Simulation summary

rutile SnO2 (P42/mnm), Co on Sn's site, charge -1, spin 2, about D2h symmetry, nucleus: Sn with 6 O at 2.06 to 2.07 Å, 5.86 Å from the atom with the most spin, mean of 4 alike by r2SCAN on HSE06 geometries → site spin magnetisation (Voronoi-cell integration) 0.000 electrons
Si-I, Au_Si-Ge_Si pair, charge 0, spin 3/2, about C3v symmetry, nucleus: Ge with 3 Si at 2.38 Å and 1 Au at 2.52 Å, part of the defect, 2.52 Å from the atom with the most spin by DD-PBE0 on HSE06 geometries (remark: the ground state is unsure) → site spin magnetisation (Voronoi-cell integration) 0.276 electrons
4H-SiC, Ti_Si-O_i pair, 4H polytype, charge +1, spin 1/2, on the quasi-cubic site of Si, about Cs symmetry, nucleus: Si with 1 O at 1.69 Å and 3 C at 1.83 to 1.86 Å, 2.67 Å from the atom with the most spin by HSE → site spin magnetisation (Voronoi-cell integration) 0.012 electrons, integrated s spin density inside the atomic PAW sphere 0.002 electrons, spin-up minus spin-down p occupation in the atom's PAW sphere 0.009 electrons, Nd↑ − Nd↓ in the atom's PAW sphere 0.004 electrons
α-quartz SiO2, Ga_Si-P_Si pair, charge +1, spin 1/2, about C1 symmetry, nucleus: Si with 4 O at 1.60 to 1.64 Å, 3.87 Å from the atom with the most spin by PBEsol on HSE06 geometries (remark: HSE06, which gave the structure, may spread the hole too far) → site spin magnetisation (Voronoi-cell integration) -0.001 electrons
zinc-blende Si0.5Ge0.5, Co_Si center, an ordered alloy, charge 0, spin 1/2, about C3v symmetry, nucleus: Ge with 4 Si at 2.39 to 2.40 Å, 6.05 Å from the atom with the most spin, mean of 3 alike by HSE (remark: may be spin-contaminated) → site spin magnetisation (Voronoi-cell integration) 0.009 electrons, integrated s spin density inside the atomic PAW sphere 0.001 electrons, spin-up minus spin-down p occupation in the atom's PAW sphere 0.004 electrons
monoclinic HfO2 (P21/c), Mg_Hf-Li_i pair, charge 0, spin 1/2, about C1 symmetry, nucleus: Hf with 7 O at 2.08 to 2.25 Å, 2.25 Å from the atom with the most spin by HSE (remark: this charge is never the stable one) → site spin magnetisation (Voronoi-cell integration) -0.011 electrons, spin-up minus spin-down p occupation in the atom's PAW sphere -0.001 electrons, Nd↑ − Nd↓ in the atom's PAW sphere -0.011 electrons
HfZrO4 (Pc), Si on Hf's site next to W on Hf's site, polar orthorhombic phase, Hf and Zr in alternate (001) planes, charge -1, spin 3/2, about C1 symmetry, nucleus: W with 6 O at 2.06 to 2.18 Å, part of the defect and with the most spin by r2SCAN on HSE06 geometries → site spin magnetisation (Voronoi-cell integration) 2.131 electrons
wurtzite GaN, As_N-Mn_Ga pair, charge 0, spin 2, about C3v symmetry, nucleus: Mn with 3 N at 1.99 to 2.00 Å and 1 As at 2.31 Å, part of the defect and with the most spin by r2SCAN on HSE06 geometries → site spin magnetisation (Voronoi-cell integration) 3.791 electrons
corundum (Al2O3), Hf_Al-La_Al pair, charge 0, spin 1/2, about C3 symmetry, nucleus: Hf with 6 O at 2.06 to 2.11 Å, part of the defect and with the most spin by r2SCAN on HSE06 geometries → site spin magnetisation (Voronoi-cell integration) 0.512 electrons
zircon-type HfSiO4, F_O-Y_Hf pair, charge +1, spin 1/2, about Cs symmetry, nucleus: Y with 7 O at 2.16 to 2.45 Å and 1 F at 2.30 Å, part of the defect, 2.45 Å from the atom with the most spin by DD-PBE0 on HSE06 geometries → site spin magnetisation (Voronoi-cell integration) -0.005 electrons
diamond-cubic Ge, Hg_Ge center, at the measured lattice, charge -1, spin 1/2, about Cs symmetry, nucleus: Ge with 3 Ge at 2.42 to 2.44 Å and 1 Hg at 2.59 Å, with the most spin by PBEsol on HSE06 geometries (remark: probably depends on the cell's size; sensitive to the k-mesh) → site spin magnetisation (Voronoi-cell integration) 0.129 electrons
w-AlN, S_N-Si_Al pair, charge +1, spin 1/2, about Cs symmetry, nucleus: Si with 3 N at 1.77 to 1.78 Å and 1 S at 2.30 Å, part of the defect and with the most spin by r2SCAN on HSE06 geometries → site spin magnetisation (Voronoi-cell integration) 0.382 electrons